Cu(111) with Ir in a quarter of its top layer / r2SCAN+rVV10 (remark: the added element's arrangement is assumed) / electron work function 5.21 eV